Ca<sub>2</sub>AuAlO<sub>4</sub> (#123) by DFT (PBE) -> density 5.730 g/cm³, mean distance to the nearest neighbour 2.176 Å, lattice constant a 4.083 Å, lattice constant c 6.397 Å, mean distance from the Al site to its 4 nearest neighbours 2.042 Å
NiAg<sub>11</sub>Sn<sub>3</sub>Sb (#6) by MACE-MPA-0 (machine-learned potential) -> bulk modulus 68 GPa
InGa<sub>4</sub>Al<sub>3</sub>N<sub>8</sub> (#8) by DFT (PBE) (remark: doubtful) -> hole mass (harmonic mean over directions) 0.661 m_e
Mg6CdFeO8 (P4/mmm), -0.5% biaxial strain in the (001) plane by DFT (PBE) -> strain normal to the (001) plane 0.460 %
Pb<sub>2</sub>TiZrO<sub>6</sub> (#225) by r2SCAN+rVV10 -> volume 13.1 Å³/atom
AlIn<sub>3</sub>N<sub>2</sub>As<sub>2</sub> (#6), -2.25% strain along the [100] axis, no transverse cell relaxation by DFT (PBEsol) -> density of states within about 0.2 eV of the Fermi level 0.117 states/eV per atom, energy relative to the unstrained cell 3.104 meV/atom, uniaxial stress, positive in tension -2.265 GPa
B<sub>2</sub>NSb (#187) by DFT-LDA (remark: doubtful: it relaxed to a cell whose proportions differ from the given one's by over 8%) -> formation energy 1.56 eV/atom
rock-salt GeC (Fm-3m) by DFT-LDA -> elastic constant C44 143.8 GPa, Poisson's ratio (Hill average) 0.244, longitudinal speed of sound in a polycrystal 7.212 km/s, transverse speed of sound in a polycrystal 4.195 km/s, elastic Debye temperature 642.9 K
HfNiGe (#216) by r2SCAN meta-GGA (remark: without LO-TO splitting) -> highest zone-center phonon frequency 248 cm-1
Ge<sub>4</sub>Sn (#119) by GFN1-xTB (tight binding) -> bulk modulus 68 GPa
Ta<sub>2</sub>NbSe<sub>2</sub>Te<sub>4</sub> (#8) by PBE+D3(BJ) -> volume 23.5 Å³/atom
W<sub>2</sub>BSi (#187), constrained to the W<sub>2</sub>CSi lattice by DFT (PBEsol) -> mean distance to the nearest neighbour 2.295 Å, mean distance from the B site to its 6 nearest neighbours 2.222 Å
Mo<sub>3</sub>ZrNb<sub>2</sub>N<sub>6</sub> (#156) by r2SCAN meta-GGA -> density of states within about 0.4 eV of the Fermi level 0.534 states/eV per atom
K<sub>3</sub>CoF<sub>6</sub> (#225) by DFT (PBEsol) -> volume 16.6 Å³/atom
Pd<sub>4</sub>GeSi (#187), pressure: 4.5 GPa by DFT (PBE) -> volume 14.5 Å³/atom
In4PAs2Sb (Cm) by PET-MAD-S 1.6+D3(BJ) (machine-learned potential) -> formation energy -0.30 eV/atom
Sc<sub>3</sub>InN<sub>4</sub> (#11), +1.5% strain applied along the [100] axis by r2SCAN meta-GGA -> longest distance from In to its first shell of neighbours 2.374 Å, mean transverse strain -0.308 %
Y2ZrO5 (Pnma), +2% uniaxial strain along [001] by MACE-MPA-0 (machine-learned potential) -> energy relative to the unstrained cell 2.244 meV/atom, uniaxial stress, positive in tension 2.431 GPa
Li3PS2Se2 (P21) by DFT-LDA -> formation energy -0.87 eV/atom
Mg<sub>4</sub>FeIn (#63) by DFT (PBE) -> net magnetic moment 0.00 μB/atom
CaCl2-type CaBr<sub>2</sub> (#58), +2.4% (100) biaxial strain by PBE+SOC -> mean electron effective mass 0.80 m_e
GaBNSb (#156), [11-20]–[1-100] shear strain: +5.4% by rSCAN -> density of states within about 0.2 eV of the Fermi level 0.112 states/eV per atom
L12 Co<sub>3</sub>Pt, pressure: 5 GPa by DFT (PBEsol) -> lowest optical phonon at the zone centre (negative if imaginary) 126.8 cm⁻¹
ScVH2 (Pmmm) by DFT (PBEsol) -> density of states within about 0.2 eV of the Fermi level 0.559 states/eV per atom